Relaxed structures from a DFT study of the reaction O-SiH(NMe2)2* + H2O → O-SiH(NMe2)(OH)* + HNMe2 (co-reactant's ligand exchange; following O-H* + SiH(NMe2)3 → O-SiH(NMe2)2* + HNMe2; the grafted Si is bonded to one O of the surface) on hydroxylated α-Al2O3(0001), with 15.3 bridging OH per nm²

They can include metastable forms, forms that only their symmetry keeps from distorting, and reference structures, such as a clean host or a free molecule. Many lattices were held, and may come from another functional. Learned potentials proposed many of the starting structures, and made any amorphous part.

A slab (49 Al, 4 C, 35 H, 2 N, 85 O and 1 Si atoms), relaxed in r2SCAN+rVV10 with the first 35 atoms held:
176
Lattice="12.5758 0 0 -6.2879 10.891 0 0 0 25" pbc="T T F"
Al 0.001 0 6
Al 8.085 1.556 6
Al 3.594 3.112 6
Al -0.897 4.668 6
Al 7.187 6.224 6
Al 2.696 7.78 6
Al -1.796 9.335 6
O 11.002 0.59 6.137
O 1.299 1.069 6.137
O 3.871 1.453 6.137
O 6.511 2.146 6.137
O 9.383 2.625 6.137
O -0.621 3.009 6.137
O 2.019 3.702 6.137
O 4.892 4.181 6.137
O 7.464 4.565 6.137
O -2.472 5.258 6.137
O 0.401 5.737 6.137
O 2.972 6.121 6.137
O 5.612 6.814 6.137
O -4.091 7.293 6.137
O -1.519 7.677 6.137
O 1.121 8.369 6.137
O 3.994 8.848 6.137
O 6.565 9.233 6.137
O -3.37 9.925 6.137
O -0.498 10.404 6.137
O 2.074 10.789 6.137
Al 5.391 1.038 7.002
Al 0.899 2.594 7.002
Al 8.984 4.149 7.002
Al 4.492 5.705 7.002
Al 0.001 7.261 7.002
Al -4.491 8.817 7.002
Al 3.594 10.373 7.002
Al 2.696 0.518 7.275
Al 10.779 2.075 7.277
Al 6.29 3.631 7.278
Al 1.798 5.189 7.279
Al -2.695 6.743 7.278
Al 5.39 8.298 7.281
Al 0.899 9.855 7.279
O 4.279 0.067 8.273
O 6.79 0.561 8.275
O 9.6 0.932 8.276
O -0.215 1.621 8.276
O 2.298 2.112 8.269
O 5.11 2.488 8.273
O 7.871 3.18 8.279
O 10.38 3.673 8.274
O 0.617 4.046 8.276
O 3.377 4.738 8.284
O 5.89 5.226 8.273
O 8.701 5.6 8.277
O -1.111 6.289 8.279
O 1.4 6.785 8.284
O 4.201 7.15 8.29
O 6.97 7.846 8.276
O -3.093 8.338 8.272
O -0.279 8.71 8.28
O 2.474 9.401 8.285
O 4.989 9.892 8.276
O -4.775 10.267 8.273
Al 8.09 1.558 9.149
Al 3.599 3.105 9.14
Al -0.898 4.665 9.144
Al 7.186 6.223 9.147
Al -1.796 9.335 9.145
Al 6.288 10.888 9.148
Al 2.692 7.785 9.172
Al 5.397 1.036 9.604
Al 0.897 2.588 9.598
Al 8.984 4.155 9.608
Al 4.485 5.707 9.612
Al -0.003 7.264 9.607
Al -4.493 8.819 9.604
Al 3.591 10.37 9.61
O -0.626 3.234 10.441
O 2.219 3.571 10.44
O -3.183 9.821 10.445
O 8.36 0.127 10.457
O 11.187 0.479 10.461
O 1.113 0.965 10.457
O 3.879 1.672 10.453
O 6.7 2.038 10.462
O 9.2 2.524 10.461
O 4.714 4.074 10.456
O 7.469 4.792 10.464
O -2.283 5.152 10.47
O 0.229 5.643 10.471
O 2.942 6.338 10.505
O 5.799 6.699 10.455
O 8.296 7.187 10.453
O -1.526 7.898 10.453
O 1.298 8.238 10.501
O 3.8 8.733 10.459
O 6.564 9.461 10.453
O -0.68 10.297 10.456
Al 2.699 0.515 11.374
Al 10.783 2.078 11.379
Al 6.299 3.633 11.383
Al 1.805 5.136 11.366
Al -2.705 6.752 11.39
Al 5.392 8.304 11.375
Al 0.902 9.857 11.384
Al 12.557 0.024 11.717
Al 8.067 1.581 11.716
Al 3.59 3.117 11.701
Al -0.898 4.68 11.705
Al 7.167 6.249 11.713
Al -1.824 9.352 11.706
Al 2.663 7.773 11.772
O 0.651 4.213 12.498
O 4.248 7.329 12.526
O 6.933 0.45 12.595
H 4.834 0.595 12.629
O 9.61 1.111 12.561
O -0.417 1.553 12.615
O 2.464 1.998 12.6
H 0.336 2.17 12.621
O 5.124 2.657 12.562
O 7.666 3.101 12.625
O -2.03 3.569 12.601
O 3.185 4.652 12.581
O 6.045 5.115 12.607
H 3.935 5.273 12.588
O 8.706 5.792 12.59
O -1.281 6.222 12.6
H -0.558 6.877 12.57
O 6.769 7.774 12.611
O -2.956 8.237 12.571
H 7.529 8.383 12.629
O -0.28 8.878 12.553
O 2.302 9.349 12.584
O 5.14 9.789 12.592
H 3.068 9.952 12.594
O -4.764 10.444 12.555
O -2.214 10.876 12.615
H 8.42 3.717 12.658
O 1.618 6.72 12.904
H 2.889 1.686 13.404
H -1.643 3.289 13.435
H 0.938 4.365 13.425
H 6.451 4.833 13.432
H 5.502 9.483 13.429
H 7.283 0.194 13.452
H 9.779 1.36 13.47
H 5.293 2.92 13.467
H 8.796 6.131 13.485
H 4.455 7.393 13.458
H -2.707 8.079 13.498
H -0.216 9.135 13.475
H -4.597 10.689 13.466
H -1.756 6.629 14.164
H 1.465 9.207 14.397
Si 1.826 6.423 14.496
H 3.267 6.528 14.862
N 1.367 4.832 15.043
O -1.997 7.144 14.974
H -0.21 3.441 15.057
H 3.365 4.184 15.089
H 2.158 2.891 15.169
H -0.718 5.14 15.223
H -1.107 7.393 15.29
C 1.147 8.955 15.41
C 2.395 3.91 15.503
C 0.049 4.417 15.499
N 0.924 7.515 15.533
H 0.239 9.516 15.684
H 1.948 9.293 16.088
H 2.46 3.898 16.602
H 0.017 4.283 16.59
C 0.898 7.172 16.957
H 0.729 6.109 17.112
H 1.838 7.45 17.459
H 0.087 7.718 17.454

A slab (49 Al, 4 C, 35 H, 2 N, 85 O and 1 Si atoms), relaxed in r2SCAN+rVV10 with the first 35 atoms held:
176
Lattice="12.5758 0 0 -6.2879 10.891 0 0 0 25" pbc="T T F"
Al 0.001 0 6
Al 8.085 1.556 6
Al 3.594 3.112 6
Al -0.897 4.668 6
Al 7.187 6.224 6
Al 2.696 7.78 6
Al -1.796 9.335 6
O 11.002 0.59 6.137
O 1.299 1.069 6.137
O 3.871 1.453 6.137
O 6.511 2.146 6.137
O 9.383 2.625 6.137
O -0.621 3.009 6.137
O 2.019 3.702 6.137
O 4.892 4.181 6.137
O 7.464 4.565 6.137
O -2.472 5.258 6.137
O 0.401 5.737 6.137
O 2.972 6.121 6.137
O 5.612 6.814 6.137
O -4.091 7.293 6.137
O -1.519 7.677 6.137
O 1.121 8.369 6.137
O 3.994 8.848 6.137
O 6.565 9.233 6.137
O -3.37 9.925 6.137
O -0.498 10.404 6.137
O 2.074 10.788 6.137
Al 5.39 1.038 7.002
Al 0.899 2.594 7.002
Al 8.984 4.149 7.002
Al 4.492 5.705 7.002
Al 0.001 7.261 7.002
Al -4.49 8.817 7.002
Al 3.594 10.373 7.002
Al 2.695 0.519 7.278
Al 10.78 2.075 7.279
Al 6.289 3.631 7.279
Al 1.798 5.187 7.279
Al -2.694 6.742 7.278
Al 5.391 8.299 7.28
Al 0.899 9.855 7.278
O 4.276 0.066 8.278
O 6.788 0.559 8.277
O 9.599 0.933 8.277
O -0.215 1.622 8.276
O 2.298 2.114 8.273
O 5.108 2.486 8.278
O 7.87 3.178 8.28
O 10.38 3.672 8.275
O 0.617 4.046 8.275
O 3.378 4.737 8.281
O 5.889 5.226 8.275
O 8.7 5.6 8.278
O -1.112 6.288 8.277
O 1.4 6.783 8.277
O 4.205 7.152 8.285
O 6.97 7.846 8.278
O -3.094 8.34 8.275
O -0.281 8.711 8.277
O 2.479 9.403 8.278
O 4.991 9.894 8.276
O -4.773 10.267 8.277
Al 0.002 0 9.15
Al 3.595 3.11 9.149
Al -0.896 4.665 9.146
Al 7.185 6.223 9.147
Al -1.796 9.334 9.146
Al 8.087 1.554 9.152
Al 2.693 7.783 9.152
Al 5.39 1.037 9.606
Al 0.9 2.593 9.605
Al 8.982 4.15 9.606
Al 4.485 5.704 9.612
Al 0.002 7.264 9.603
Al -4.491 8.822 9.608
Al 3.593 10.373 9.607
O -0.624 3.235 10.446
O 2.215 3.587 10.445
O -1.53 7.893 10.445
O 8.365 0.122 10.461
O 11.188 0.477 10.464
O 1.11 0.961 10.455
O 3.872 1.671 10.464
O 6.699 2.032 10.465
O 9.199 2.522 10.464
O 4.712 4.072 10.46
O 7.466 4.79 10.462
O -2.286 5.144 10.465
O 0.221 5.643 10.469
O 2.952 6.339 10.487
O 5.799 6.699 10.459
O 8.296 7.189 10.46
O 1.315 8.253 10.462
O 3.808 8.739 10.458
O 6.565 9.457 10.458
O -3.182 9.815 10.472
O -0.684 10.295 10.458
Al 2.687 0.521 11.389
Al 10.785 2.076 11.378
Al 6.294 3.628 11.385
Al 1.799 5.16 11.393
Al -2.702 6.739 11.371
Al 5.396 8.301 11.379
Al 0.905 9.854 11.383
Al 12.559 0.022 11.721
Al 8.07 1.576 11.723
Al 3.58 3.123 11.716
Al -0.906 4.684 11.711
Al 7.162 6.245 11.714
Al 2.678 7.787 11.721
Al -1.798 9.342 11.708
O 0.636 4.217 12.527
H -0.587 6.874 12.516
O 4.237 7.319 12.529
O -0.257 8.896 12.519
O 6.939 0.448 12.594
H 4.869 0.604 12.603
O 9.613 1.106 12.565
O -0.416 1.553 12.614
O 2.437 2.007 12.572
H 0.343 2.165 12.616
O 5.122 2.653 12.561
O 7.669 3.1 12.627
O -2.028 3.562 12.614
H 8.425 3.713 12.649
O 3.18 4.651 12.604
O 6.047 5.109 12.611
H 3.924 5.278 12.619
O 8.708 5.777 12.569
O -1.307 6.225 12.61
O 6.769 7.768 12.619
O -2.935 8.23 12.601
H 7.518 8.391 12.641
O 2.288 9.316 12.62
O 5.144 9.781 12.603
H 3.048 9.925 12.639
O -4.766 10.449 12.574
O -2.18 10.88 12.62
O 1.574 6.698 12.744
H 7.277 0.122 13.433
H -1.593 3.249 13.413
H 0.879 4.459 13.445
H 6.461 4.811 13.425
H -2.554 7.964 13.442
H 0.063 8.718 13.426
H 5.531 9.487 13.432
H 9.775 1.379 13.469
H 2.63 1.797 13.494
H 5.27 2.904 13.474
H 8.839 6.088 13.466
H 4.408 7.483 13.457
H -4.639 10.691 13.498
H 3.544 0.136 14.15
Si 1.591 6.71 14.373
O 2.954 0.429 14.904
H -0.922 5.126 14.874
H 2.95 7.011 14.878
H -1.298 7.096 14.927
N 0.593 8.01 15.005
N 1.178 5.163 15.052
H 3.219 4.683 15.248
H 2.257 9.275 15.246
H 2.122 3.308 15.377
H -0.183 3.622 15.433
H -1.307 8.799 15.416
C -0.132 4.718 15.508
C -0.762 7.847 15.51
C 2.252 4.366 15.639
H 0.69 10.028 15.583
H 3.429 0.268 15.723
C 1.276 9.102 15.689
H -0.333 4.985 16.556
H -0.79 7.553 16.57
H 2.266 4.447 16.737
H 1.396 8.912 16.767

A slab (49 Al, 2 C, 28 H, 1 N, 85 O and 1 Si atoms), relaxed in r2SCAN+rVV10 with the first 35 atoms held:
166
Lattice="12.5758 0 0 -6.2879 10.891 0 0 0 25" pbc="T T F"
Al 0.001 0 6
Al 8.085 1.556 6
Al 3.594 3.112 6
Al -0.897 4.668 6
Al 7.187 6.224 6
Al 2.696 7.78 6
Al -1.796 9.335 6
O 11.002 0.59 6.137
O 1.299 1.069 6.137
O 3.871 1.453 6.137
O 6.511 2.146 6.137
O 9.383 2.625 6.137
O -0.621 3.009 6.137
O 2.019 3.702 6.137
O 4.892 4.181 6.137
O 7.464 4.565 6.137
O -2.472 5.258 6.137
O 0.401 5.737 6.137
O 2.972 6.121 6.137
O 5.612 6.814 6.137
O -4.091 7.293 6.137
O -1.519 7.677 6.137
O 1.121 8.369 6.137
O 3.994 8.848 6.137
O 6.565 9.233 6.137
O -3.37 9.925 6.137
O -0.498 10.404 6.137
O 2.074 10.789 6.137
Al 5.391 1.038 7.002
Al 0.899 2.594 7.002
Al 8.984 4.149 7.002
Al 4.492 5.705 7.002
Al 0.001 7.261 7.002
Al -4.491 8.817 7.002
Al 3.594 10.373 7.002
Al 2.696 0.519 7.278
Al 10.78 2.075 7.278
Al 6.288 3.631 7.278
Al 1.798 5.187 7.279
Al -2.694 6.742 7.278
Al 5.391 8.299 7.278
Al 0.899 9.854 7.277
O 4.277 0.065 8.278
O 6.788 0.558 8.277
O 9.598 0.932 8.279
O -0.215 1.623 8.277
O 2.297 2.116 8.276
O 5.107 2.486 8.276
O 7.87 3.178 8.278
O 10.381 3.671 8.274
O 0.617 4.046 8.277
O 3.376 4.736 8.281
O 5.888 5.226 8.273
O 8.699 5.599 8.275
O -1.112 6.29 8.278
O 1.399 6.784 8.277
O 4.206 7.154 8.281
O 6.971 7.847 8.276
O -3.093 8.338 8.273
O -0.279 8.711 8.278
O 2.479 9.403 8.278
O 4.991 9.895 8.276
O -4.773 10.268 8.275
Al 0.004 0.001 9.149
Al 3.595 3.11 9.149
Al -0.895 4.667 9.147
Al 7.185 6.222 9.146
Al 2.694 7.78 9.144
Al -1.795 9.331 9.148
Al 8.085 1.555 9.15
Al 5.389 1.036 9.606
Al 0.898 2.597 9.609
Al 8.98 4.149 9.604
Al 4.486 5.704 9.611
Al 0.001 7.262 9.609
Al -4.492 8.819 9.603
Al 3.593 10.376 9.606
O 8.361 0.117 10.466
O 11.188 0.481 10.463
O 1.113 0.965 10.461
O 3.871 1.674 10.458
O 6.698 2.032 10.461
O 9.196 2.519 10.462
O -0.624 3.236 10.452
O 2.204 3.586 10.468
O 4.707 4.072 10.459
O 7.462 4.787 10.459
O -2.286 5.145 10.456
O 0.223 5.643 10.471
O 2.957 6.338 10.474
O 5.804 6.701 10.452
O 8.297 7.186 10.455
O -1.526 7.9 10.451
O 1.313 8.258 10.474
O 3.808 8.742 10.457
O 6.568 9.462 10.454
O -3.186 9.812 10.461
O -0.684 10.293 10.462
Al 2.696 0.514 11.384
Al 10.782 2.078 11.382
Al 6.292 3.628 11.382
Al 1.798 5.17 11.423
Al -2.7 6.74 11.372
Al 5.408 8.307 11.374
Al 0.895 9.853 11.385
Al -0.019 0.03 11.719
Al 8.066 1.575 11.719
Al 3.576 3.117 11.711
Al -0.917 4.69 11.707
Al 7.164 6.244 11.713
Al 2.699 7.784 11.699
Al -1.82 9.353 11.716
O 4.256 7.336 12.512
O -0.275 8.869 12.547
O 6.929 0.441 12.586
H 4.824 0.595 12.639
O 9.607 1.099 12.563
O -0.421 1.554 12.622
O 2.448 1.993 12.602
O 5.119 2.651 12.56
O 7.662 3.095 12.624
O -2.044 3.561 12.604
H 8.419 3.708 12.647
O 0.607 4.241 12.572
O 3.183 4.629 12.621
O 6.041 5.111 12.606
H 3.936 5.244 12.64
O 8.706 5.765 12.556
O -1.326 6.223 12.603
H -0.604 6.874 12.574
O 6.773 7.769 12.615
O -2.95 8.223 12.595
H 7.532 8.379 12.643
O 2.297 9.32 12.632
O 5.14 9.789 12.592
H 3.053 9.939 12.642
O -4.769 10.438 12.563
O -2.22 10.872 12.62
H 0.328 2.178 12.65
O 1.641 6.678 12.715
H 2.838 1.712 13.434
H -1.625 3.271 13.42
H 6.445 4.823 13.429
H 4.473 7.383 13.443
H -2.581 7.946 13.437
H 5.501 9.488 13.43
H 7.22 0.203 13.469
H 9.774 1.354 13.47
H 5.276 2.922 13.466
H 0.666 4.611 13.476
H 8.877 6.02 13.463
H -0.115 8.937 13.492
H -4.607 10.705 13.469
H 1.724 8.796 14.226
Si 1.811 6.671 14.344
H 3.212 6.423 14.754
O 1.33 8.156 14.868
N 0.872 5.455 15.116
H 2.473 4.104 15.179
H -0.841 6.656 15.285
H 0.891 3.381 15.488
H -1.142 4.926 15.471
C 1.512 4.27 15.671
C -0.431 5.734 15.697
H 1.671 4.358 16.755
H -0.366 5.838 16.789

A slab (49 Al, 2 C, 28 H, 1 N, 85 O and 1 Si atoms), relaxed in r2SCAN+rVV10 with the first 35 atoms held:
166
Lattice="12.5758 0 0 -6.2879 10.891 0 0 0 25" pbc="T T F"
Al 0.001 0 6
Al 8.085 1.556 6
Al 3.594 3.112 6
Al -0.897 4.668 6
Al 7.187 6.224 6
Al 2.696 7.78 6
Al -1.796 9.335 6
O 11.002 0.59 6.137
O 1.299 1.069 6.137
O 3.871 1.453 6.137
O 6.511 2.146 6.137
O 9.383 2.625 6.137
O -0.621 3.009 6.137
O 2.019 3.702 6.137
O 4.892 4.181 6.137
O 7.464 4.565 6.137
O -2.472 5.258 6.137
O 0.401 5.737 6.137
O 2.972 6.121 6.137
O 5.612 6.814 6.137
O -4.091 7.293 6.137
O -1.519 7.677 6.137
O 1.121 8.369 6.137
O 3.994 8.848 6.137
O 6.565 9.233 6.137
O -3.37 9.925 6.137
O -0.498 10.404 6.137
O 2.074 10.789 6.137
Al 5.391 1.038 7.002
Al 0.899 2.594 7.002
Al 8.984 4.149 7.002
Al 4.492 5.705 7.002
Al 0.001 7.261 7.002
Al -4.491 8.817 7.002
Al 3.594 10.373 7.002
Al 2.695 0.519 7.277
Al 10.78 2.076 7.279
Al 6.289 3.631 7.278
Al 1.797 5.187 7.279
Al -2.694 6.742 7.278
Al 5.391 8.298 7.279
Al 0.899 9.855 7.277
O 4.277 0.066 8.276
O 6.79 0.559 8.277
O 9.599 0.931 8.278
O -0.215 1.622 8.278
O 2.297 2.114 8.272
O 5.108 2.486 8.275
O 7.87 3.178 8.279
O 10.381 3.671 8.275
O 0.616 4.045 8.277
O 3.377 4.737 8.279
O 5.889 5.227 8.273
O 8.7 5.599 8.276
O -1.112 6.29 8.28
O 1.398 6.785 8.279
O 4.206 7.154 8.282
O 6.97 7.846 8.277
O -3.093 8.338 8.275
O -0.281 8.711 8.277
O 2.478 9.403 8.28
O 4.991 9.894 8.278
O -4.774 10.267 8.276
Al 8.088 1.556 9.15
Al 3.594 3.11 9.145
Al 7.185 6.221 9.148
Al 2.694 7.782 9.149
Al -1.795 9.334 9.143
Al 0.003 0 9.151
Al -0.897 4.666 9.152
Al 5.39 1.039 9.604
Al 0.898 2.595 9.607
Al 8.982 4.151 9.606
Al 4.485 5.705 9.61
Al 0 7.262 9.608
Al -4.495 8.818 9.605
Al 3.595 10.373 9.607
O 8.365 0.119 10.466
O 11.188 0.479 10.466
O 1.113 0.964 10.461
O 3.872 1.674 10.456
O 6.7 2.031 10.463
O 9.199 2.52 10.463
O -0.622 3.235 10.454
O 2.21 3.584 10.453
O 4.713 4.072 10.452
O 7.463 4.788 10.458
O -2.284 5.143 10.461
O 0.219 5.639 10.471
O 2.95 6.343 10.47
O 5.799 6.7 10.457
O 8.297 7.186 10.457
O -1.521 7.901 10.458
O 1.305 8.262 10.475
O 3.805 8.74 10.462
O 6.564 9.458 10.46
O -3.186 9.814 10.458
O -0.683 10.3 10.457
Al 2.695 0.519 11.381
Al 10.786 2.078 11.384
Al 6.293 3.629 11.381
Al 1.798 5.17 11.403
Al -2.703 6.735 11.375
Al 5.398 8.298 11.389
Al 0.898 9.858 11.379
Al 12.556 0.022 11.721
Al 8.07 1.58 11.717
Al 3.579 3.127 11.706
Al -0.905 4.689 11.721
Al 7.161 6.243 11.715
Al 2.685 7.781 11.711
Al -1.824 9.356 11.703
O 4.237 7.319 12.526
O 6.948 0.44 12.603
H 4.822 0.605 12.636
O 9.61 1.105 12.568
O -0.418 1.548 12.621
O 2.456 2 12.604
H 0.333 2.169 12.638
O 5.119 2.651 12.559
O 7.664 3.099 12.623
O -2.033 3.561 12.61
H 8.416 3.717 12.646
O 0.635 4.22 12.551
O 3.186 4.652 12.586
O 6.042 5.108 12.605
H 3.927 5.281 12.606
O 8.702 5.765 12.56
O -1.333 6.216 12.611
H -0.629 6.885 12.594
O 6.772 7.767 12.618
O -2.943 8.223 12.596
H 7.529 8.378 12.642
O -0.278 8.894 12.561
O 2.299 9.319 12.639
O 5.141 9.781 12.604
H 3.054 9.94 12.615
O -4.765 10.44 12.563
O -2.216 10.875 12.618
O 1.587 6.688 12.7
H 7.338 0.172 13.44
H 2.863 1.708 13.425
H -1.62 3.278 13.432
H 6.446 4.823 13.429
H -2.559 7.947 13.434
H 5.512 9.475 13.436
H 9.778 1.383 13.469
H 5.277 2.923 13.463
H 0.894 4.453 13.463
H 8.867 6.034 13.464
H 4.361 7.408 13.473
H -0.195 9.203 13.465
H -4.603 10.705 13.469
Si 1.405 6.777 14.319
H 2.693 8.498 14.403
H 0.101 7.391 14.655
O 2.627 7.689 14.943
H 3.451 5.027 15.141
N 1.364 5.251 15.11
H 2.548 3.521 15.338
H -0.725 5.271 15.32
H 0.031 3.683 15.559
C 2.563 4.59 15.597
C 0.147 4.763 15.74
H 2.646 4.679 16.69
H 0.153 4.918 16.829

A slab (49 Al, 2 C, 28 H, 1 N, 85 O and 1 Si atoms), relaxed in r2SCAN+rVV10 with the first 35 atoms held:
166
Lattice="12.5758 0 0 -6.2879 10.891 0 0 0 25" pbc="T T F"
Al 0.001 0 6
Al 8.085 1.556 6
Al 3.594 3.112 6
Al -0.897 4.668 6
Al 7.187 6.224 6
Al 2.696 7.78 6
Al -1.796 9.335 6
O 11.002 0.59 6.137
O 1.299 1.069 6.137
O 3.871 1.453 6.137
O 6.511 2.146 6.137
O 9.383 2.625 6.137
O -0.621 3.009 6.137
O 2.019 3.702 6.137
O 4.892 4.181 6.137
O 7.464 4.565 6.137
O -2.472 5.258 6.137
O 0.401 5.737 6.137
O 2.972 6.121 6.137
O 5.612 6.814 6.137
O -4.091 7.293 6.137
O -1.519 7.677 6.137
O 1.121 8.369 6.137
O 3.994 8.848 6.137
O 6.565 9.233 6.137
O -3.37 9.925 6.137
O -0.498 10.404 6.137
O 2.074 10.789 6.137
Al 5.391 1.038 7.002
Al 0.899 2.594 7.002
Al 8.984 4.149 7.002
Al 4.492 5.705 7.002
Al 0.001 7.261 7.002
Al -4.491 8.817 7.002
Al 3.594 10.373 7.002
Al 2.696 0.519 7.278
Al 10.78 2.075 7.278
Al 6.289 3.631 7.278
Al 1.797 5.187 7.279
Al -2.694 6.742 7.278
Al 5.39 8.299 7.28
Al 0.899 9.855 7.278
O 4.277 0.066 8.277
O 6.789 0.559 8.277
O 9.599 0.932 8.278
O -0.214 1.623 8.277
O 2.297 2.115 8.274
O 5.109 2.487 8.276
O 7.87 3.178 8.279
O 10.38 3.671 8.274
O 0.617 4.045 8.277
O 3.377 4.736 8.283
O 5.889 5.226 8.274
O 8.7 5.6 8.276
O -1.112 6.288 8.277
O 1.4 6.782 8.277
O 4.204 7.152 8.284
O 6.969 7.846 8.277
O -3.095 8.339 8.273
O -0.281 8.71 8.276
O 2.479 9.403 8.278
O 4.991 9.895 8.276
O -4.774 10.268 8.276
Al 0.002 0 9.149
Al 3.597 3.108 9.147
Al -0.897 4.666 9.147
Al 7.186 6.222 9.146
Al -1.795 9.333 9.149
Al 8.087 1.555 9.152
Al 2.692 7.784 9.15
Al 5.392 1.035 9.606
Al 0.898 2.595 9.605
Al 8.981 4.149 9.605
Al 4.484 5.706 9.611
Al -0.001 7.264 9.606
Al -4.492 8.819 9.604
Al 3.592 10.375 9.608
O -0.625 3.235 10.449
O -1.53 7.896 10.447
O 8.362 0.121 10.462
O 11.189 0.48 10.463
O 1.114 0.966 10.462
O 3.874 1.676 10.458
O 6.699 2.032 10.465
O 9.197 2.521 10.463
O 2.212 3.583 10.458
O 4.71 4.075 10.461
O 7.464 4.789 10.459
O -2.285 5.145 10.461
O 0.222 5.643 10.471
O 2.954 6.34 10.486
O 5.799 6.7 10.457
O 8.295 7.188 10.458
O 1.313 8.253 10.465
O 3.809 8.74 10.455
O 6.566 9.46 10.456
O -3.186 9.813 10.462
O -0.685 10.295 10.458
Al 2.7 0.517 11.379
Al 10.782 2.078 11.38
Al 6.295 3.628 11.38
Al 1.799 5.164 11.394
Al -2.701 6.74 11.371
Al 5.398 8.303 11.376
Al 0.9 9.851 11.389
Al 12.557 0.026 11.718
Al 8.066 1.571 11.724
Al 3.581 3.127 11.712
Al -0.91 4.69 11.711
Al 7.162 6.245 11.713
Al 2.684 7.794 11.716
Al -1.815 9.355 11.717
O 0.631 4.214 12.532
O 4.241 7.323 12.527
O -0.271 8.879 12.523
O 6.937 0.44 12.598
H 4.836 0.586 12.643
O 9.612 1.105 12.563
O -0.417 1.552 12.621
O 2.46 1.998 12.611
H 0.334 2.172 12.632
O 5.12 2.656 12.562
O 7.666 3.098 12.625
O -2.035 3.564 12.606
H 8.423 3.71 12.644
O 3.181 4.653 12.611
O 6.048 5.108 12.61
H 3.928 5.278 12.619
O 8.705 5.77 12.562
O -1.319 6.221 12.611
H -0.61 6.886 12.568
O 6.77 7.769 12.618
O -2.939 8.22 12.603
H 7.526 8.383 12.639
O 2.28 9.312 12.622
O 5.143 9.783 12.599
O -4.766 10.439 12.561
O -2.219 10.877 12.62
O 1.593 6.694 12.737
H 3.036 9.926 12.652
H 7.277 0.127 13.44
H 2.888 1.689 13.414
H -1.621 3.268 13.422
H 6.473 4.81 13.419
H -2.533 7.942 13.43
H 5.527 9.483 13.427
H 9.775 1.364 13.47
H 5.289 2.925 13.466
H 0.835 4.459 13.455
H 8.857 6.067 13.46
H 4.409 7.496 13.453
H -0.053 8.864 13.462
H -4.599 10.705 13.466
Si 1.644 6.66 14.352
H 2.998 6.947 14.879
O 0.577 7.818 14.885
H -0.908 5.544 15.024
N 1.16 5.174 15.09
H 3.132 4.476 15.24
H 1.9 3.214 15.304
H -0.459 3.872 15.405
C 2.138 4.239 15.623
C -0.191 4.926 15.57
H 0.473 7.869 15.838
H -0.289 5.118 16.65
H 2.16 4.261 16.722
